NbTaV2O8 (space group Pm) by DFT-PBE -> mean atomic volume 11 Å^3/atom
Nb4TiCN4 (space group R3m) by DFT-r2SCAN -> mean atomic volume 11 Å^3/atom
MnFeNi2 (space group P4/mmm), -3% biaxial strain in the (001) plane, other dimensions held by DFT-PBEsol -> magnetization M 0.0 μB/atom
AlB2N3 (space group Cmc2_1) by PBE+D3(BJ) (remark: doubtful: it includes the strain energy of another functional's geometry) -> ΔH_f -1.1 eV per atom
CuNiSb2 (space group P-3m1) by DFT-PBEsol -> density of electronic states g(E) within roughly 0.2 eV on either side of the Fermi level 0.397 states/eV per atom, average v_F 7.027 10⁵ m/s
Al5GaN6 (space group P31m), -4.5% uniaxial deformation along [0001], cell otherwise fixed by DFT-PBEsol -> wavenumber of the lowest-lying optical phonon at the Brillouin zone centre (negative if imaginary) 209.7 cm^-1, ε_∞ (isotropic average) 4.653, directionally averaged long-wavelength refractive index 2.157, refractive index difference n_e − n_o 0.044
Pd2NiPtGe4 (space group Pm), -2.4% biaxial strain in (001), no Poisson relaxation by DFT-PBE -> computed E_gap 0.0 eV
CuInF4 (space group C2/m) by DFT-PBEsol (remark: doubtful: the gap is so narrow that the bands may be crossed or inverted) -> computed E_gap 0.1 eV
lithium scandium oxide (LiScO2) (space group P4_12_12) by DFT-PBEsol -> hole effective mass m_h* harmonically averaged over directions 4.787 mₑ, G_Hill 19.72 GPa, Hill-averaged Young's modulus 54.09 GPa, elastic stiffness c11 74.78 GPa, elastic stiffness c12 67.53 GPa
CoNi4Si10 (space group Immm), -3% biaxial strain in (100), no Poisson relaxation by DFT-PBEsol -> density of electronic states g(E) within roughly 0.4 eV on either side of the Fermi level 0.188 states/eV per atom, energy relative to the unstrained structure 29.48 meV atom⁻¹, mean in-plane normal stress in the tension-positive convention -13.35 GPa
Ta4WTiC6 (space group C2/m), -1.2% biaxial strain in the (100) plane by PET-MAD-S 1.6 (machine-learned potential) -> energy relative to the unstrained structure 4.067 meV atom⁻¹, mean in-plane normal stress in the tension-positive convention -5.102 GPa
ordered CdS0.5Se0.5 (space group P3m1), constrained to the Hg2SSe lattice by MACE-MPA-0 (machine-learned potential) -> G_Hill 14.52 GPa, Hill-averaged Young's modulus 38.68 GPa, elastic stiffness c11 57.34 GPa, elastic stiffness c12 30.81 GPa, elastic stiffness c13 24.31 GPa, elastic stiffness c33 72.18 GPa
Mn3Fe3Ni2 (space group P4mm) by SevenNet-0 (machine-learned potential) (remark: without LO-TO splitting) -> maximum zone-center phonon frequency (no LO-TO splitting) 326 cm^-1
TaSiC2 (space group Pmm2) by rSCAN -> computed E_gap 0.0 eV
ordered Ge0.2Sn0.8S (space group I4/mmm) by SevenNet-l3i5 (machine-learned potential) -> wavenumber of the lowest-lying optical phonon at the Brillouin zone centre (negative if imaginary) -115.2 cm^-1
CoZnSiO4 (space group Imma) by DFT (LDA) -> average electron effective mass 2.10 mₑ
ordered AlSe0.75S0.25 (space group P3m1), -0.5% [11-20] uniaxial strain by PBE+D3(BJ) -> lattice constant a 3.683 Å, c-axis lattice parameter 16.18 Å, density 3.303 g/cc, mean distance to the closest neighbouring atom 2.415 Å, shortest Se nearest-neighbour distance 2.437 Å, distance from selenium to the furthest atom in its first coordination sphere 2.440 Å
rock-salt manganous oxide by DFT-r2SCAN (remark: not the ground state) -> magnetization M 2.5 μB/atom
B2NAs (space group Pm) by DFT-r2SCAN -> density of electronic states g(E) within roughly 0.4 eV on either side of the Fermi level 0.111 states/eV per atom
ordered Mg0.8Hg0.2Te (space group Imm2) by DFT-PBE -> v_t (polycrystal) 1.681 km/s, elastic Debye temperature θ_D 171.9 K
In3Ag5O4 (space group C2/m) by r2SCAN+rVV10 -> density of electronic states g(E) within roughly 0.4 eV on either side of the Fermi level 0.201 states/eV per atom
ordered AlP0.6As0.4 (space group I-4m2), (110) biaxial strain, ε = -0.75% by DFT-r2SCAN -> energy relative to the unstrained structure 1.001 meV atom⁻¹, mean in-plane normal stress in the tension-positive convention -1.005 GPa
Mo5Ag2 (space group Fmmm) by PET-OMat-S (machine-learned potential) -> ΔH_f 0.3 eV per atom
RhPtCuAl3 (space group Pmmm) by DFT-PBEsol -> mean atomic volume 16 Å^3/atom